adsorbed CF₂C(O)O on Ir(100); rev-vdW-DF2; Bader net charge Q_ads: -0.82 e; adsorption-induced work function shift Δφ for a surface area of 1.19 nm² per adsorbate: 0.12 eV; ω_max of the adsorbate (harmonic): 1372 cm^-1